DFT results

crystal	symmetry	method	result
Rb3LiU3Se8	R-3m	r2SCAN+rVV10	m_h (∥ ab) 3.7 m_0
ScHf2Pd4Ge4	Immm	DFT-r2SCAN	distance between the nearest palladium and germanium atoms 2.45 angstrom; distance between the nearest scandium and germanium atoms 2.87 angstrom; distance between the nearest hafnium and germanium atoms 2.90 angstrom
CsBaVS4	P21/m	r2SCAN+rVV10	average Cs Bader charge 0.84 e; average Ba Bader charge 1.50 e; average V Bader charge 1.60 e; average S Bader charge -0.98 e
FrH2AsO4	Fdd2	DFT-r2SCAN	electron effective mass m* 0.45 m_0
SrNi(SeO4)2	R-3	r2SCAN+U	bulk modulus divided by modulus of rigidity 1.71; P-wave velocity V_P 4.80 km/s; sound velocity v_T (shear mode) 2.75 km/s; Debye velocity 3.05 km/s; θ_D 390 K; κ_min 1.1 W/m-K
CsK2MnBr5	I4/mcm	r2SCAN+U+rVV10	net spin moment 0.0 μ_B/atom
AgPaV2O8	P-3m1	r2SCAN shifted to the HSE06 gap	n_⊥c (λ = 589 nm) 2.05; c-axis refractive index at 589 nm 2.15
Ca2NiWO6	C2/m	r2SCAN+U	principal component of the electric field gradient at the calcium site -2.69 ×10²¹ V/m²; EFG asymmetry parameter η at the Ca site 0.46; Ca quadrupolar coupling magnitude 2.65 MHz; position of the highest-frequency peak in the calcium NQR spectrum 0.556 MHz; principal component of the electric field gradient at the nickel site 1.13 ×10²¹ V/m²; EFG asymmetry parameter η at the Ni site 0.00
Nb3W2Mo2	P-1	DFT-r2SCAN	density of states at the Fermi level 0.51 per eV per atom
GaBi	P21/m	r2SCAN+rVV10	shortest Ga–Ga distance 2.75 angstrom; distance between the nearest gallium and bismuth atoms 3.00 angstrom
NaRuH2Cl8	C2/m	r2SCAN+rVV10	bulk modulus divided by modulus of rigidity 1.74; P-wave velocity V_P 2.91 km/s; sound velocity v_T (shear mode) 1.66 km/s; Debye velocity 1.84 km/s; θ_D 195 K; κ_min 0.44 W/m-K
Sr2CaLaTe4	P2/m	r2SCAN+rVV10	modulus of rigidity (G) 25.6 GPa; Young's modulus 64.1 GPa; lateral contraction ratio ν 0.25; density 5.17 g/cm³; B 43.3 GPa; universal anisotropy 1.6
SrMgAgAl2	Imm2	DFT-r2SCAN	optical dielectric constant (real part, 633 nm) -1.5; imaginary part of the dielectric constant at a wavelength of 633 nm 23
Zr3Au2Al	P4/mmm	DFT-r2SCAN	optical dielectric constant (real part, 633 nm) -6.1; imaginary part of the dielectric constant at a wavelength of 633 nm 18
KTlIn2Br4	P2/m	r2SCAN+rVV10	splitting of the top two valence bands 0.98 eV
TiCrIrAl	F-43m	DFT-r2SCAN	Ti 3d PDOS at E_F (states/eV/Ti atom) 0.65; Cr 3d PDOS at E_F (states/eV/Cr atom) 1.61; Ir 5d PDOS at E_F (states/eV/Ir atom) 0.24; Al 3p PDOS at E_F (states/eV/Al atom) 0.054